Rh/o-Hf0.5Zr0.5O2/Rh stack in short circuit ((001)-oriented Pca2_1 film, (111)-oriented metal), 8 cation planes thick, ordered alloy, fcc Rh strained to fit the film, abrupt single-domain model, polarization counted from cubic fluorite, at the interface that the polarization points toward
functional: r2SCAN+rVV10
remark: not checked against measurements; the electrode is strained by up to 5.4%
areal number density of film Hf to electrode Rh contacts: 15.1 per nm²
min. contact length (film Hf to electrode Rh): 2.71 Å
avg. contact length, film Hf to electrode Rh: 3.09 Å